- ordered Sn$_{0.8}$Ge$_{0.2}$Se$_{0.2}$Te$_{0.8}$ (R3m): HSE06 calculated E$_{gap}$ 0.51 eV
- hafnium diselenide, neutral missing hafnium atom in a sheet, in-plane strain ε$_{xx}$ = ε$_{yy}$ = +1%, 36 atoms per cell: HSE06 (remark: doubtful: a hybrid seldom loses a moment, so this one has probably kept a false state from its start) calculated width of the largest electronic gap close to E$_{F}$ 1.272 eV, calculated gap between the highest occupied and lowest unoccupied levels 0.000 eV, net spin magnetization integrated over the cell 0.000 μ_B, largest local spin magnetic moment μ$_{spin}$ 0.000 μ_B
- aluminum antimonide, (110) slab, 10.9-Å-thick slab: LAK valence band maximum below the vacuum level 5.01 eV; vs measured: ionisation energy 5.22 eV (single crystal, (110) face, 2e+17 carriers per cm³, 300 K, p-type, photoemission threshold)
- ordered GaAs$_{0.8}$Sb$_{0.2}$ (Cm), (010) slab, 4.1-Å-thick slab: HSE06@PBE calculated minimum direct band gap 2.230 eV
- ordered PbS$_{0.4}$Se$_{0.4}$Te$_{0.2}$ (R-3m), (11-20) slab, 4.3-Å-thick slab: PBE valence band maximum below the vacuum level 4.71 eV
- InGaAlAs3 (P3m1): revTPSS (remark: doubtful: it includes the strain energy of another functional's geometry) formation energy per atom -0.29 eV atom⁻¹
- BaLi$_{2}$GeS$_{4}$ (I-42m), (100) slab, 16.7-Å-thick slab: PBE surface energy σ 0.41 J m-2
- zinc tungstate (P2/c), (001) slab, 7.4-Å-thick slab: PBEsol ⟨d$_{NN}$⟩ 1.857 angstrom, extent of the slab's atomic coordinates along the surface normal 6.771 angstrom, minimum interatomic distance 1.772 angstrom